Simulation summary

low-density a-InGaZnO4 (ρ = 4.75 g/cm³), O atom (bonded to 1 In and 2 Ga at 1.86 to 2.28 Å), defect-free, quenched sample 2 / HSE06 on r2SCAN geometries (remark: such values missed their lab check; a learned potential made the glass) / ¹⁷O quadrupolar coupling constant C_Q: 6.53 MHz